DFT results

| compound | space group | method | remark | result |
|---|---|---|---|---|
| Hf2Ta2Pd | I4/mmm | DFT (r2SCAN) | - | orbital-resolved DOS at EF for Hf 5d (eV⁻¹ per Hf atom) 0.71; orbital-resolved DOS at EF for Ta 5d (eV⁻¹ per Ta atom) 0.89; orbital-resolved DOS at EF for Pd 4d (eV⁻¹ per Pd atom) 0.16 |
| LaNi2SbAs | P4/nmm | DFT (r2SCAN) | - | unscreened plasma frequency 3.57 eV; rms band velocity at the Fermi level 5.10 ×10⁵ m/s; ρ0λ product 20.6 ×10⁻¹⁶ Ω m²; ħω_p,min 2.34 eV; largest intraband plasma frequency 4.04 eV; ρλ along the most favorable axis 15.9 ×10⁻¹⁶ Ω m² |
| MgAg4Zn2Ga2 | C2/m | DFT (r2SCAN) | - | density of electronic states at εF 0.26 per eV per atom |
| Sr4Bi2S | Cmce | r²SCAN+rVV10 | - | shear elastic modulus 18.4 GPa; elastic modulus (E) 46.6 GPa; Poisson ratio (ν) 0.27; density 5.07 g/cm3; bulk modulus B 33.3 GPa; universal elastic anisotropy (AU) 0.70 |
| SrRh2Ga2B | P4/mmm | DFT (r2SCAN) | - | unscreened plasma frequency 3.40 eV; rms band velocity at the Fermi level 3.77 ×10⁵ m/s; ρ0λ product 19.5 ×10⁻¹⁶ Ω m²; ħω_p,min 3.15 eV; largest intraband plasma frequency 3.52 eV; ρλ along the most favorable axis 16.8 ×10⁻¹⁶ Ω m² |
| GdDyS2Cl2 | Pmm2 | r²SCAN+rVV10 | 4f levels left out | theoretical smallest direct band-gap energy Eg,dir 3.13 eV |
| TiNiP2 | Pnma | DFT (r2SCAN) | - | volume per atom 13 Å³ per atom |
| Na2PuSnS4 | P2/m | DFT (r2SCAN) | - | unscreened plasma frequency 2.05 eV; rms band velocity at the Fermi level 3.61 ×10⁵ m/s; ρ0λ product 43.5 ×10⁻¹⁶ Ω m²; ħω_p,min 0.62 eV; largest intraband plasma frequency 2.85 eV; ρλ along the most favorable axis 23.8 ×10⁻¹⁶ Ω m² |